DFT results

According to PBEsol, Se substituting for As in BaGe2As2 in P42mc (1 in 16) has a substitution energy of -0.47 eV.

At the HSE06 level, a neutral Ge vacancy in Ba2GeO4 in P21/m (28-atom cell) shows a computed widest gap near the Fermi level of 4.182 eV and a computed gap between filled and empty levels of 4.182 eV.

At the r2SCAN level, Pt6CuNi3Al6 in I4mm shows a formation energy of -0.57 eV/atom.

At the r2SCAN+D3(BJ)-ATM level, the (001) surface of Ta2Pd in P4/nmm (9.3 Å film) shows a density of states within about 0.2 eV of the Fermi level of 1.067 states/eV per atom.

According to MVS, CeLuGa2O6 in R32 has a largest spin moment on one atom of 1.093 μB.

According to PBEsol, the (001) surface of In2VO5 in Cmcm (15.4 Å film) has a work function of 5.14 eV.

According to PBEsol, ordered Hf0.25Zr0.75RuCo4 in P-43m has a net magnetic moment of 1.05 μB/atom.

According to HISS, the (11-20) surface of TiIr2RhAl4 in R-3m (10.7 Å film) (remark: not the ground state) has a work function of 4.63 eV.

According to PBEsol, neutral Sn on the Sr site in SrSnSeTe in Pmm2 (32-atom cell, from the pure elements) has a formation energy of 3.20 eV.

According to r2SCAN, MgZrZnSn in P-1 has an elastic Debye temperature of 365.8 K.

According to HSE03, the (110) surface of Ca2PtAu in P4/mmm (9.9 Å film) (remark: doubtful) has a density of states within about 0.2 eV of the Fermi level of 0.401 states/eV per atom.

At the r2SCAN level, Nb at the vanadium position in α-Sr2VO4 in I4/mmm (1 in 5) shows a density of states within about 0.4 eV of the Fermi level of 0.149 states/eV per atom, a spin polarisation near the Fermi level of 95.48 %, a net spin moment of the cell of 5 μB and a largest spin moment on one atom of 1.001 μB.

At the r2SCAN level, a neutral vacant Hf site in strontium hafnate in R-3c (30-atom cell) shows a net spin moment of the cell of 4 μB.

According to PET-OMat-S (machine-learned potential), Ca at the Ba position in Ba2Au3AgGa4 in C222 (1 in 6) has a substitution energy of 0.19 eV.

At the r2SCAN level, a neutral Co interstitial in SrCoSeO6 in P312 (27-atom cell, from the pure elements) (remark: doubtful: the reference from which the result counts may be unsound) shows a formation energy of -3.36 eV.

According to r2SCAN, Ti3SnC in Pm-3m has a bulk modulus of 159 GPa.

According to HSE06, a neutral vacant Cu site (next to 10 Cu and 2 Mo) in MoCu5 in R-3c (36-atom cell, Cu-rich) (remark: doubtful: it includes the strain energy of another functional's geometry) has a formation energy of 1.00 eV.

At the r2SCAN level, neutral In on the Ga site in In2GaN3 in P31m (36-atom cell) shows a mean outward shift of the defect site's first shell of neighbours of 0.159 Å and a largest shift of a host atom of 0.162 Å.

At the MGGAC level, the (11-20) surface of InSbTe2 in R3m (10.7 Å film) shows an ionization energy of 4.30 eV.

According to PET-OMAD-S+D3(BJ) (machine-learned potential), a neutral vacant Zn site (site 1 of 5) in HgZn5S6 in P3m1 (36-atom cell, from the pure elements) has a formation energy of 4.07 eV.

According to r2SCAN, CrRh in P4/mmm has a lattice constant a of 2.626 Å, a lattice constant c of 3.655 Å, a density of 10.20 g/cm³, a mean distance to the nearest neighbour of 2.605 Å and a shortest distance between two atoms of 2.605 Å.

At the r2SCAN+D3(BJ)+SOC level, the (010) surface of BaWN3 in C2/m (7.7 Å film) shows a computed band gap of 1.22 eV.

At the PBEsol level, La3CePt16In4 in P-43m shows a density of states within about 0.4 eV of the Fermi level of 0.722 states/eV per atom and an energy of mixing from CePt4In and LaPt4In in the F-43m structure of 1.323 meV/atom.

At the HSE06 level, Ti3NbC2N2 in R3m (remark: doubtful: it includes the strain energy of another functional's geometry) shows a formation energy of -1.31 eV/atom.